DFT results

formula	space group	system	theory	remark	maximum zone-center phonon frequency (no LO-TO splitting) [cm⁻¹]
CSc₄Se₃	Cmmm, no. 65	-	MACE-MPA-0 (machine-learned potential)	without LO-TO splitting	416
CCdN₂	R-3m, no. 166	+1% (0001) biaxial strain	r2SCAN	without LO-TO splitting	2032
In₂Se₄Zn	P-42m, no. 111	+2% (001) biaxial strain	r2SCAN	without LO-TO splitting	205
Hf6NiGe2	P-62m	+1% uniaxial strain along [0001]	PET-OMAD-S (machine-learned potential)	without LO-TO splitting	225
Ca2Cu2In	Immm	on the lattice of Ba2Cu2In	PET-OMat-S (machine-learned potential)	doubtful: it relaxed to a cell whose proportions differ from the given one's by over 8%; without LO-TO splitting	123
BaF₆Pd	Fm-3m, no. 225	-	r2SCAN	without LO-TO splitting	602
Bi₂CdSi	I-42d, no. 122	+2% [100] uniaxial strain, lateral dimensions fixed	LDA	without LO-TO splitting	297
ordered CdS₀.₆Se₀.₂Te₀.₂	Imm2, no. 44	-	PET-OMAD-S (machine-learned potential)	without LO-TO splitting	270